Calculated properties

| Compound | Symmetry | Case | Theory | Average volume per atom [Å^3/atom] |
|---|---|---|---|---|
| trigonal ordered Mg₀.₃₇₅Cd₀.₁₂₅Zn₀.₅Te | P3m1, no. 156 | - | PBEsol | 30.7 |
| tetragonal LiSe₂Y | P4/mmm, no. 123 | - | PET-OMat-S (machine-learned potential) | 23.2 |
| orthorhombic ClGeH₃ | Cmc2₁, no. 36 | under an applied pressure of 4 GPa | r2SCAN+D3(BJ) | 12.7 |
| monoclinic S₄Se₂Sn₃ | C2/m, no. 12 | uniaxially strained by -1.5% along [010] | rVV10 | 24.8 |